Sn2Ge6Se6TeS [Imm2] was studied in PET-OMat-S (machine-learned potential), where its mean atomic volume equals 24.9 Å³/atom. Within hybrid DFT (HSE06), Ta4IrCd3 [Pmmm] is found to have a formation energy per atom of 0.10 eV per atom.